formula; space group; system; theory; remark; substitutional energy [eV]
Rb4AuICl2; P2/m; Br substituting for Cl (site 2 of 2), 1 in 8; r2SCAN+D3(BJ)-ATM; doubtful: it includes the strain energy of another functional's geometry; 0.25
orthorhombic magnesium orthovanadate; Cmce, orthorhombic; point defect Sb(Mg) (site 2 of 2), substituted fraction x = 1/6; r²SCAN; -; 6.23
Y4Se3S; Pm-3m; Ti substituting for Y (next to 6 Se), 1 in 16; MS1; doubtful: it includes the strain energy of another functional's geometry; 1.97
tetragonal intermetallic TiTaSn₄; I4/mcm, tetragonal; point defect Hf(Ti), substituted fraction x = 1/4; r²SCAN; -; 0.04
rhombohedral strontium indium tin oxide (SrIn₂SnO₆); R3, rhombohedral; point defect Sb(Sn), substituted fraction x = 1/4; GGA-PBEsol; -; 1.07
tetragonal zirconium titanium vanadium carbide (Zr₂Ti₃VC₆); P4/mmm, tetragonal; point defect Ta(Zr), substituted fraction x = 1/8; PET-OMat-S (machine-learned potential); -; -0.49
CrAu6In; P4/mmm; Co substituting for Cr, 1 in 4; HSE; not the ground state; 0.19
tetragonal intermetallic Ti₂Ga; I4/mmm, tetragonal; point defect W(Ti), substituted fraction x = 1/18; r²SCAN; -; 0.85
Y2IrNi; Fm-3m; Ca substituting for Y, 1 in 16; GGA-PBEsol; -; 0.86
triclinic In₆N₂PAs₃; P1, triclinic; point defect Ge(As) (site 2 of 3), substituted fraction x = 1/6; SOGGA11; -; 0.76
aluminum trichloride; -; point defect Pb(Al) in a sheet, substituted fraction x = 1/8; r²SCAN; -; 3.75
tetragonal strontium titanium oxide; I4/mcm, tetragonal; point defect Au(Ti), substituted fraction x = 1/8; GGA-PBEsol; -; 10.74